Computed values

compound  case  method  remark  initial-state O 1s binding-energy shift (relative to its element's mean in the defect-free film) [eV]  initial-state O 1s binding-energy shift (relative to the same atom without the defect) [eV]
amorphous InGaZnO4 of low density (5.24 g/cm³)  O atom (bonded to 1 In, 1 Ga and 1 Zn; 3.52 Å from the defect) at an O vacancy (charge +2; the missing O was bonded to 1 In, 1 Ga and 1 Zn; nearest metals In at 2.2 Å, Zn at 2.7 Å, Ga at 2.8 Å, Zn at 3.0 Å and Zn at 3.2 Å)  r2SCAN  not checked against measurements; a learned potential made the glass; without the cell's charged background, about 0.2 eV higher per unit of positive charge; with the core hole its sign may differ  -0.58  0.12
amorphous In-Ga-Zn oxide (In:Ga:Zn = 3:1:2)  O atom (bonded to 3 In and 1 Ga; 3.15 Å from the defect) at interstitial H (charge +1; as a hydroxyl; nearest metals In at 2.6 Å, In at 2.7 Å, In at 2.8 Å, Ga at 2.8 Å and In at 2.9 Å)  r2SCAN  not checked against measurements; a learned potential made the glass; without the cell's charged background, about 0.2 eV higher per unit of positive charge; with the core hole its sign may differ  -0.14  0.06
amorphous phase of In-Ga-Zn-O with 1:4:1 cation stoichiometry  O atom (bonded to 3 Ga; 3.88 Å from the defect) at an O vacancy (charge +2; the missing O was bonded to 1 In and 2 Ga; nearest metals Ga at 2.4 Å, In at 2.5 Å, Ga at 2.9 Å, Ga at 2.9 Å and Ga at 3.3 Å)  r2SCAN  not checked against measurements; a learned potential made the glass; without the cell's charged background, about 0.2 eV higher per unit of positive charge; with the core hole its sign may differ  -0.06  0.29
amorphous Ga2O3 (a-Ga2O3)  O atom (bonded to 3 Ga; 3.55 Å from the defect) at an O vacancy holding two H (charge +2; as one H on metal and a hydroxyl; the missing O was bonded to 3 Ga; nearest metals Ga at 1.8 Å, Ga at 1.9 Å, Ga at 2.4 Å, Ga at 3.1 Å and Ga at 3.5 Å)  r2SCAN  not checked against measurements; a learned potential made the glass; without the cell's charged background, about 0.2 eV higher per unit of positive charge; with the core hole its sign may differ  0.44  0.18
amorphous In-Ga-Zn oxide (In:Ga:Zn = 3:1:1)  O atom (bonded to 2 In and 1 Zn; 3.24 Å from the defect) at an O vacancy holding one H (charge -1; as H on metal; the missing O was bonded to 3 In; nearest metals In at 1.8 Å, In at 2.0 Å, In at 2.5 Å, Zn at 2.6 Å and In at 3.6 Å)  r2SCAN  not checked against measurements; a learned potential made the glass; metals trap two of the electrons, and in HSE06 such forms are almost never as stable as charge +1; without the cell's charged background, about 0.2 eV higher per unit of positive charge; with the core hole its sign may differ  -0.23  0.07
amorphous indium-gallium oxide (3:1 In:Ga)  O atom (bonded to 3 In and 1 Ga; to 2 In and 1 Ga without the defect; 2.82 Å from the defect) at interstitial H (charge +1; as a hydroxyl; nearest metals In at 2.5 Å, In at 2.7 Å, In at 2.7 Å, Ga at 2.8 Å and Ga at 2.9 Å)  r2SCAN  not checked against measurements; a learned potential made the glass; includes a lasting rearrangement of the glass; without the cell's charged background, about 0.2 eV higher per unit of positive charge; with the core hole its sign may differ  0.15  0.61
amorphous phase of In-Ga-Zn-O with 5:1:6 cation stoichiometry  O atom (neighbours In at 2.20 Å (which has 5 O), In at 2.21 Å (5 O), In at 2.30 Å (5 O), In at 2.37 Å (5 O); 2.26 Å from the defect) at an O vacancy holding one H (charge +1; as H on metal; the missing O was bonded to 4 In; nearest metals In at 1.9 Å, In at 2.3 Å, In at 2.3 Å, In at 2.4 Å and In at 3.8 Å)  r2SCAN  not checked against measurements; a learned potential made the glass; without the cell's charged background, about 0.2 eV higher per unit of positive charge; with the core hole its sign may differ  0.60  0.57
amorphous In-Ga-Zn oxide (In:Ga:Zn = 2:2:1)  O atom (bonded to 3 Ga; 3.28 Å from the defect) at interstitial H (charge +1; as a hydroxyl; nearest metals Ga at 2.2 Å, Ga at 2.5 Å, Ga at 2.7 Å, In at 2.8 Å and Ga at 3.3 Å)  r2SCAN  not checked against measurements; a learned potential made the glass; without the cell's charged background, about 0.2 eV higher per unit of positive charge; with the core hole its sign may differ  0.90  0.01
amorphous phase of In-Ga-Zn-O with 5:1:3 cation stoichiometry  O atom (bonded to 1 In, 1 Ga and 2 Zn; 3.65 Å from the defect) at interstitial H (charge -1; as a hydroxyl; nearest metals Zn at 2.5 Å, Zn at 2.6 Å, Zn at 2.6 Å, In at 2.9 Å and In at 2.9 Å)  r2SCAN  not checked against measurements; a learned potential made the glass; metals trap two of the electrons, and in HSE06 such forms are almost never as stable as charge +1; includes a lasting rearrangement of the glass; without the cell's charged background, about 0.2 eV higher per unit of positive charge; with the core hole its sign may differ  0.07  0.02